formula	space group	theory	formation energy from the elements [eV/atom]
Ga$_{3}$AlP$_{2}$As$_{2}$	Fmm2, No. 42	DFT (PBE)	-0.42
TlLiI$_{2}$	P4/mmm, No. 123	DFT-LDA	-1.15
Ag$_{2}$CuAl	P4/mmm, No. 123	MACE-MPA-0 (machine-learned potential)	-0.03
FePtMn$_{6}$	Cmcm, No. 63	PET-OMat-S (machine-learned potential)	-0.10